Simulation summary

With r2SCAN+rVV10, we obtain for a surface Ta atom (bonded to 10 Ta, and to O of the adsorbate; level with the adsorbate-free surface's top heavy atom; one of 2 alike) beside intact adsorbed HCOOH on clean Ta(110) surface (coverage 0.81 per nm²) a minimum Ta–Ta bond length of 2.77 Å, a largest bonded Ta–Ta distance of 3.33 Å and a substrate–adsorbate bond distance d(Ta–O) of 2.13 Å.